Computed values

Crystal & Case & Theory & Remark & Binding energy E$_{b}$ of the fluorine 1s level with respect to the vacuum level of the surface without adsorbates (calibrated to one measured line) [eV] \\
\hline
AlN(0001), with three F for every four top Al atoms & surface F atom (bonded to Al; 0.2 Å below the adsorbate-free surface's top heavy atom; one of 3 alike) beside intact adsorbed H2O, coverage 1.00 per nm² & PBEsol ΔSCF on r²SCAN+rVV10 geometries & its lab check passed, but had no case like this; the slab has an unscreened polarization field; the slab's own field lowers the top's lines by roughly 0.55 eV against the substrate's; a bond of the surface opens & 690.79 \\